| crystal | space group | method | result |
|---|---|---|---|
| ScRhPdSn | F-43m | DFT-r2SCAN | plasma frequency ω_p 5.21 eV; r.m.s. Fermi speed 5.52 ×10⁵ m/s; product of resistivity and mean free path 10.2 ×10⁻¹⁶ Ω m² |
| AuPd3Ba2 | R-3m | DFT-r2SCAN | plasma frequency ω_p 3.51 eV; r.m.s. Fermi speed 4.17 ×10⁵ m/s; product of resistivity and mean free path 18.4 ×10⁻¹⁶ Ω m²; lowest plasma frequency ω_p 3.22 eV; maximum plasma frequency 4.04 eV; electrical resistivity times electron mean free path (ρ·λ) for transport along the best axis 15.6 ×10⁻¹⁶ Ω m² |
| V5Mo | P-3m1 | DFT-r2SCAN | plasma frequency ω_p 4.28 eV; r.m.s. Fermi speed 2.94 ×10⁵ m/s; product of resistivity and mean free path 8.56 ×10⁻¹⁶ Ω m²; lowest plasma frequency ω_p 4.09 eV; maximum plasma frequency 4.64 eV; electrical resistivity times electron mean free path (ρ·λ) for transport along the best axis 7.67 ×10⁻¹⁶ Ω m² |
| GaNi4Ge3 | Pmc21 | DFT-r2SCAN | plasma frequency ω_p 4.46 eV; r.m.s. Fermi speed 4.93 ×10⁵ m/s; product of resistivity and mean free path 13.5 ×10⁻¹⁶ Ω m²; lowest plasma frequency ω_p 2.85 eV; maximum plasma frequency 6.01 eV; electrical resistivity times electron mean free path (ρ·λ) for transport along the best axis 8.75 ×10⁻¹⁶ Ω m² |
| Sr2NiAgN | P4/mmm | DFT-r2SCAN | plasma frequency ω_p 3.59 eV; r.m.s. Fermi speed 4.68 ×10⁵ m/s; product of resistivity and mean free path 19.5 ×10⁻¹⁶ Ω m²; lowest plasma frequency ω_p 2.75 eV; maximum plasma frequency 4.84 eV; electrical resistivity times electron mean free path (ρ·λ) for transport along the best axis 11.1 ×10⁻¹⁶ Ω m² |
| Ga4Rh5Sr2 | Fmmm | DFT-r2SCAN | plasma frequency ω_p 2.93 eV; r.m.s. Fermi speed 3.57 ×10⁵ m/s; product of resistivity and mean free path 22.8 ×10⁻¹⁶ Ω m²; lowest plasma frequency ω_p 2.10 eV; maximum plasma frequency 3.80 eV; electrical resistivity times electron mean free path (ρ·λ) for transport along the best axis 15.0 ×10⁻¹⁶ Ω m² |
| double perovskite IrYbSr2O6 | - | DFT-r2SCAN | plasma frequency ω_p 1.06 eV; r.m.s. Fermi speed 1.56 ×10⁵ m/s; product of resistivity and mean free path 74.4 ×10⁻¹⁶ Ω m²; lowest plasma frequency ω_p 0.85 eV; maximum plasma frequency 1.16 eV; electrical resistivity times electron mean free path (ρ·λ) for transport along the best axis 62.6 ×10⁻¹⁶ Ω m² |
| ZrY2LaN4 | P2/m | DFT-r2SCAN | plasma frequency ω_p 4.58 eV; r.m.s. Fermi speed 8.53 ×10⁵ m/s; product of resistivity and mean free path 20.1 ×10⁻¹⁶ Ω m²; lowest plasma frequency ω_p 4.37 eV; maximum plasma frequency 4.71 eV; electrical resistivity times electron mean free path (ρ·λ) for transport along the best axis 19.3 ×10⁻¹⁶ Ω m² |
| Sr2Au2Sn3 | Cmcm | DFT-r2SCAN | plasma frequency ω_p 3.52 eV; r.m.s. Fermi speed 6.09 ×10⁵ m/s; product of resistivity and mean free path 26.4 ×10⁻¹⁶ Ω m²; lowest plasma frequency ω_p 2.69 eV; maximum plasma frequency 4.28 eV; electrical resistivity times electron mean free path (ρ·λ) for transport along the best axis 17.5 ×10⁻¹⁶ Ω m² |
| AgPd2Ba2 | C2/c | DFT-r2SCAN | plasma frequency ω_p 2.53 eV; r.m.s. Fermi speed 4.26 ×10⁵ m/s; product of resistivity and mean free path 35.0 ×10⁻¹⁶ Ω m²; lowest plasma frequency ω_p 1.95 eV; maximum plasma frequency 3.14 eV; electrical resistivity times electron mean free path (ρ·λ) for transport along the best axis 25.4 ×10⁻¹⁶ Ω m² |
| BaSc4O6 | Cmcm | DFT-r2SCAN | plasma frequency ω_p 2.69 eV; r.m.s. Fermi speed 2.89 ×10⁵ m/s; product of resistivity and mean free path 22.5 ×10⁻¹⁶ Ω m²; lowest plasma frequency ω_p 1.57 eV; maximum plasma frequency 3.55 eV; electrical resistivity times electron mean free path (ρ·λ) for transport along the best axis 14.1 ×10⁻¹⁶ Ω m² |
| GaMg2 | P-62c | DFT-r2SCAN | plasma frequency ω_p 4.10 eV; r.m.s. Fermi speed 6.56 ×10⁵ m/s; product of resistivity and mean free path 20.8 ×10⁻¹⁶ Ω m²; lowest plasma frequency ω_p 3.53 eV; maximum plasma frequency 5.05 eV; electrical resistivity times electron mean free path (ρ·λ) for transport along the best axis 15.4 ×10⁻¹⁶ Ω m² |